Simulation summary

Formula & System & Theory & Remark & BE(Ge 3d5/2) relative to E$_{vac}$ of the surface prior to adsorption (single-line experimental calibration) [eV] & XPS chemical shift of Ge 3d5/2 from the substrate component [eV] & Ge 3d5/2 core-level shift excluding final-state screening, relative to the same line of the substrate [eV] & Ge 3d5/2 core-level shift from the substrate line (final-state part only) [eV] \\
\hline
bare (100)-oriented germanium surface with asymmetric dimers in a primitive (2×2) pattern & surface Ge atom (bonded to 3 Ge, and to S of the adsorbate; 0.5 Å below the adsorbate-free surface's top heavy atom) beside the adsorbed product of the step H2S → SH* + H* (H2S dissociates at a bond to H), coverage 0.78 per nm² & r2SCAN ΔSCF on r2SCAN+rVV10 geometries & its lab check passed, but had no case like this; a 3p hole stands in for the 3d one; the product may have lower forms & 34.02 & 0.22 & 0.07 & 0.15 \\